Crystal & System & Method & Remark & Log10 of the rate constant of the reaction from the adsorbed state in s⁻¹ (250 °C) \\
\hline
a-HfO2 with a surface OH coverage of 6.7 per nm² & reaction O-H* + Hf(MeCp)2Me2 → O-Hf(MeCp)Me2* + MeCpH (Hf(MeCp)2Me2 = dimethylbis(methylcyclopentadienyl)hafnium) at a full inhibitor layer of acetylacetone (enol) (bound by Hacac + OH* → C5H7O2* + H2O; 3.3 per nm²), less one molecule per cell,, A = 1.19 nm², P = 10 Pa & transition-state theory on HSE06-D3(BJ)//r2SCAN+rVV10 & not checked against measurements; from a constrained structure, not a true saddle; one patch of a glass that a learned potential made; with estimated vibrations & -26.2 \\